Simulation summary

Nb1 Te4 Zr1 [#10] / r²SCAN+rVV10 / PDOS(E_F) of zirconium 4d orbitals per eV per atom of Zr: 0.66 / PDOS(E_F) of niobium 4d orbitals per eV per atom of Nb: 1.49 / PDOS(E_F) of tellurium 5s orbitals per eV per atom of Te: 0.010 / PDOS(E_F) of tellurium 5p orbitals per eV per atom of Te: 0.23
B2 Co1 Nb2 [#127] / r2SCAN / PDOS(E_F) of niobium 4d orbitals per eV per atom of Nb: 0.51 / PDOS(E_F) of cobalt 3d orbitals per eV per atom of Co: 0.27 / PDOS(E_F) of boron 2p orbitals per eV per atom of B: 0.088